DFT results

* m-hafnium oxide, Hg_Hf, spin state with total moment 1 μB for defect charge -3 and 0 μB for defect charge -4, metastable form of the defect at charge -3: hybrid DFT (HSE06) (remark: one charge is never the lowest (negative U); it has rearranged away from the named sites) trap level Et − Ev (3-/4-) 3.89 eV, trap depth Ec − Et (3-/4-) 1.83 eV
* orthorhombic WOF₃ in P2₁2₁2₁, orthorhombic: r2SCAN+rVV10//rev-vdW-DF2 (remark: open d shells are described poorly without a U; only collinear orders in a small cell were searched) net magnetisation per formula unit 1 μ_B, maximum magnetic moment on an individual atom 0.86 μ_B
* Si at the coincidence interface between Ru(0001) and β-Si₃N₄(0001), Γ = 1/1.58 atoms/nm², 25:3 interface supercell, twisted by 30°, Si₃N₄ lattice strained 2.6% and 2.6%: DFT (r2SCAN) (remark: not checked against measurements; an idealized interface, with no sites tried inside the Si3N4) solute segregation energy to the lowest-energy site from a substitutional site in bulk Ru (negative if bound) -1.09 eV
* Y substituting for Mo in free-standing monolayer 2H-MoTe₂: hybrid DFT (HSE06) (remark: such values missed their lab check) trap level Et − Ev (+/0) -0.15 eV, donor ionization energy (+/0) 1.72 eV, (+1/0) transition level referenced to vacuum -5.37 eV, acceptor ionization energy (0/-) 0.75 eV, trap depth Ec − Et (0/-) 0.82 eV, (0/-1) transition level referenced to vacuum -4.47 eV
* gaseous BH3(CO), name: carbonyltrihydridoboron: ωB97M-V//ωB97X-D3(BJ) E(cation, rearranged minimum) − E(cation, neutral geometry) -1.68 eV
* low-density a-InGaZnO₄ model with ρ = 5.24 g·cm⁻³, O atom (bonded to 2 In and 1 Zn; 3.64 Å from the defect) at interstitial H (charge -1; as a hydroxyl; nearest metals Ga at 2.4 Å, Zn at 2.5 Å, Ga at 3.1 Å, Ga at 3.6 Å and Zn at 3.6 Å): HSE06 on r2SCAN geometries (remark: such values missed their lab check; a learned potential made the glass; it may ionize in a larger cell; metals trap two of the electrons, and in HSE06 such forms are almost never as stable as charge +1; includes a lasting rearrangement of the glass) ¹⁷O quadrupolar coupling constant C_Q 4.94 MHz
* O atom adsorbed on the Si-terminated NiSi₂(111) surface: rev-vdW-DF2 q_Bader(ads) -1.35 e, Δφ on adsorption at 1.15 nm² per adsorbate 0.73 eV, ω_max of the adsorbate (harmonic) 866 cm⁻¹
* CH₂CHCCH* → CHCHCCH* + H* on Rh(211): rev-vdW-DF2 (remark: not checked against measurements) ΔrE for separately adsorbed species -0.03 eV
* cubic yttrium oxide in Ia3̄, cubic, B_O: DFT (r2SCAN) nearest-neighbor B-O distance (charge state +2) 1.40 angstrom, boron displacement from the lattice site in the +2 charge state 2.33 angstrom, nearest-neighbor B-Y distance (charge state -2) 2.29 angstrom, boron displacement from the lattice site in the -2 charge state 0.32 angstrom, nearest-neighbor B-Y distance (charge state -3) 2.28 angstrom, boron displacement from the lattice site in the -3 charge state 0.41 angstrom
* *SiH₃N(C(CH₃)(NCH₃))(CH₃) → *SiH₂N(C(CH₃)(NCH₃))(CH₃) + *H over Cu(111): harmonic transition-state theory on r2SCAN+rVV10//rev-vdW-DF2 (remark: the same calculation in rev-vdW-DF2 missed its lab check on barriers; it probably has a faster way to split) log10 of the forward rate constant in s⁻¹ at 200 °C 13.0, log10 of the forward rate constant in s⁻¹ at 300 °C 13.1, log10 of the forward rate constant in s⁻¹ at 400 °C 13.1, log10 of the reverse rate constant in s⁻¹ at 300 °C, per site at unit coverages 7.3, log10 of the reaction probability per incident gas molecule at 300 °C 0.0
* (010)-oriented 180° domain boundary in polar orthorhombic Hf₀.₉₁₇La₀.₀₄₂Ta₀.₀₄₂O₂, space group Pca2_1, tetragonal pattern carried through the wall, polar layers unshifted, one random solid-solution snapshot, N = 216 sites: LDA on r2SCAN+rVV10 geometries (remark: not checked against measurements) mean barrier for the wall to move one step, held flat (with oxygen staying in its cation tetrahedron) 89 mJ/m²
* amorphous SiO2 with 4.1 OH per nm², tricarbonyl(trimethylenemethane)ruthenium adsorbed on a full inhibitor layer of tris(dimethylamino)(methyl)silane (bound by SiMe(NMe2)3 + H* → SiC5H15N2* + C2H7N; 1.4 per nm²), less one molecule per cell,, 1.45 nm² cell, gas at 10 Pa: transition-state theory on HSE06-D3(BJ)//r2SCAN+rVV10 (remark: not checked against measurements; one patch of a glass that a learned potential made; the slab has a lower form; with estimated vibrations) log10 of the equilibrium fractional coverage by the intact molecule at 250 °C, ignoring reactions -6.3
* gaseous AlH2Cp, partial pressure 10 Pa in 100 Pa of N₂: unimolecular rate theory on r2SCAN-D4//PBE0-D3(BJ) (remark: the same calculation in ωB97M-V missed its lab check on main-group rates) log10 of the upper limit to the total single-step unimolecular decomposition rate in s⁻¹ at 100 °C -15.3, log10 of the upper limit to the total single-step unimolecular decomposition rate in s⁻¹ at 200 °C -9.3, log10 of the upper limit to the total single-step unimolecular decomposition rate in s⁻¹ at 300 °C -5.4, log10 of the upper limit to the total single-step unimolecular decomposition rate in s⁻¹ at 400 °C -2.7, T(k_tot,upper = 0.01 s⁻¹) for one-step unimolecular decomposition 430 °C
* gas-phase reaction e + SbHCl → SbH + Cl⁺ + 2e: B2GP-PLYP-D3(BJ)//ωB97X-D3(BJ) (remark: not checked against measurements) thermodynamic threshold energy at 0 K 15.98 eV
* RuAl in Pm-3m, in shear on (001) along [100], other stresses relaxed: DFT (r2SCAN) (remark: not checked against measurements; in r2SCAN an instability sets in before the peak) engineering shear strain γ at the ideal shear strength 28 %
* amorphous 2:3:1 indium-gallium-zinc oxide, Ga atom (bonded to 5 O at 1.85 to 1.97 Å), undefected host, quenched structure no. 2: LAK on r2SCAN geometries (remark: such values missed their lab check; a learned potential made the glass; the sign means little, as η is near 1) C_Q(⁷¹Ga) 8.7 MHz
* diffusion of the Rh vacancy along the Σ5 (310)[001] symmetric tilt grain boundary in CsCl-type RhAl: DFT (r2SCAN) (remark: not checked against measurements) energy of the defect at the boundary minus that of the same defect in bulk RhAl -0.25 eV
* gaseous PtHMe(cod), cod: 1,5-cyclooctadiene: PBE0-D3(BJ) central-atom-to-ligand Pt-H distance 1.582 angstrom, shortest centre–ligand Pt–C bond length 2.051 angstrom, largest Pt-C separation between central Pt and a ligand C 2.251 angstrom, q(Pt) of the central atom, IAO 0.64 e, central-atom Pt charge from Bader charge analysis 0.31 e
* gas-phase reaction S(NEt2)2 → S(NHEt)(NEt2) + C2H4: PBE0-D3(BJ) (remark: not checked against measurements) single-step barrier height in enthalpy at 298 K 273.5 kJ/mol, STS − S_reactants at 298 K and 1 bar, single step -5 J/(mol K)
* ionization of aqueous C₆H₆O to C₆H₅O⁻ and H⁺, ligand, in any protonation state: phenolate: ωB97M-V/SMD//B3LYP-D4 with 12 explicit outer waters plus a DLPNO-CCSD(T) correction found without them (remark: the method's mean absolute error on like measurements is 1.0 log units) acid ionization constant (pK_a) at 25 °C 9.2
* amorphous TiO₂ with 4.1 OH/nm², tetrakis(dimethylamido)hafnium adsorbed on a full inhibitor layer of butylphosphonic acid (bound by BuPO3H2 + OH* → PC4H10O3* + H2O; 3.4 per nm²), cell footprint 1.46 nm²: transition-state theory on optB88-vdW//r2SCAN+rVV10 (remark: not checked against measurements; one patch of a glass that a learned potential made; with estimated vibrations) Arrhenius parameter Ea of molecular desorption at 250 °C 1.21 eV, log10 of the rate coefficient for molecular desorption in s⁻¹ at 150 °C 4.6, log10 of the rate coefficient for molecular desorption in s⁻¹ at 250 °C 7.4, log10 of the rate coefficient for molecular desorption in s⁻¹ at 350 °C 9.3
* 3C-SiC in F-43m, vacancy of Si next to interstitial H, 3C polytype, charge 0, spin 3/2, about C3v symmetry, nucleus: Si with 4 C at 1.85 to 1.89 Å, 1.85 Å from the atom with the most spin, mean of 6 alike: r2SCAN on HSE06 geometries (remark: a state with opposed spins is lower; not HSE06's ground state; the isotropic part lacks core polarization) A_iso(²⁹Si) 11.0 MHz, ²⁹Si dipolar hyperfine coupling T (A∥ = a_iso + 2T) 0.16 MHz
* cubic RhZn in Pm3̄m, cubic: r2SCAN + Boltzmann transport (remark: this method missed its lab check) phonon-limited electrical resistivity at 295 K 4.45 μΩ cm, phonon-limited electrical resistivity at 373 K 5.74 μΩ cm, phonon-limited electrical resistivity at 673 K 10.8 μΩ cm
* bare NiAl(110), surface Ni atom (bonded to 6 Al and 4 Ni, and to O of the adsorbate; 0.2 Å below the adsorbate-free surface's top heavy atom) beside reacted Cr(CO)6 (split into C5CrO5 (on Al and Ni) and CO (on Ni)), coverage 1.08 per nm²: r2SCAN on r2SCAN+rVV10 geometries (remark: other products may be lower) ground-state QTAIM charge of Ni -1.29 e, Ni Bader charge (core-hole state, incl. hole charge) -0.61 e